aqueous Ga-N scission with HF2⁻ as the etching species (Ga(OH)2(H2O)-NHGa(OH)2(H2O) cluster for GaN), explicit solvation by 3 further H2O, 1 mol dm⁻³ etchant, mechanism in which the metal first coordinates the new ligand | LC-ωPBE-D3(BJ)/SMD//B3LYP-D4 (remark: this method missed its lab check; the metal has fewer neighbors than in many solids, so may react far more easily than its film; the metal may hold too few waters; ωB97M-V's barriers on metals are below measured ones; forms with a further bridge, which can be much lower, were left out) | largest free energy barrier at 25 °C measured from the reactants or any preceding minimum: 62.9 kJ/mol | common logarithm of the transition-state theory (TST) rate per bond per second in 1 molar etchant at 25 °C: 1.8
hexagonal ruthenium (Ru) (P63/mmc), (0001) cleavage through a layer of substitutional Ca on Ru sites, Ca coverage 3.95 atoms nm⁻² or 1 per 4 primitive 1×1 cells, no net cell charge, cleavage through a 2.13 Å interlayer gap | r2SCAN | unrelaxed E_sep (opening δ = 0.25 Å): 0.364 J m⁻² | unrelaxed E_sep (opening δ = 0.45 Å): 0.932 J m⁻² | unrelaxed E_sep (opening δ = 0.58 Å): 1.340 J m⁻² | unrelaxed E_sep (opening δ = 0.65 Å): 1.561 J m⁻² | unrelaxed E_sep (opening δ = 0.9 Å): 2.314 J m⁻² | unrelaxed E_sep (opening δ = 1.4 Å): 3.490 J m⁻²